Simulation summary

A (11-20)-oriented surface of ScNbPd2Sn2 (R3m, no. 160) was studied in DFT-r2SCAN, where its electron work function equals 4.25 eV.
Within r2SCAN+rVV10, a (100)-oriented surface of BaRhPb (C2/m, no. 12) is found to have an electron work function of 3.03 eV.
Within DFT-r2SCAN, a (10-13)-oriented surface of YZr2N3 (P-3m1, no. 164) is found to have an electron work function of 2.43 eV.
A (10-10)-oriented surface of AgVS2 (P6_3/mmc, no. 194) was studied in DFT-r2SCAN, where its electron work function equals 4.66 eV.